First-principles data

formula	space group	case	theory	lattice thermal conductivity [W/mK]	kL (no isotope scattering) [W/mK]	lattice thermal conductivity of a polycrystal with 100 nm grains [W/mK]	lattice component of thermal diffusivity [mm²/s]	isochoric heat capacity per unit volume [MJ/(m³ K)]	Cv-weighted anharmonic phonon linewidth as % of frequency
MnYSr2S5	Cmc21, no. 36	300 K	r2SCAN	1.4	1.4	1.2	0.89	1.61	3.0
In6IrO12	R-3	at 600 K	r2SCAN	2.1	2.1	1.8	0.67	3.16	7.1
chalcopyrite MgSiN2	-	600 K	r2SCAN	28	28	18	8.2	3.38	0.85
AlYSe3	Pm, no. 6	300 K	r²SCAN+rVV10	1.7	1.7	1.4	1.2	1.38	2.8
SrP2	P21/c, no. 14	300 K	r2SCAN	1.4	1.4	1.1	0.94	1.53	2.9
MgAs4	P41212	at 600 K	r2SCAN	1.5	1.5	1.2	0.86	1.73	3.2
Si5O25P6	R-3, no. 148	600 K	r2SCAN	4.6	4.6	3.5	1.6	2.85	2.4
Ca2Ga2O2Se3	P-3m1	at 300 K	r²SCAN+rVV10	8.0	8.2	4.7	4.5	1.78	1.1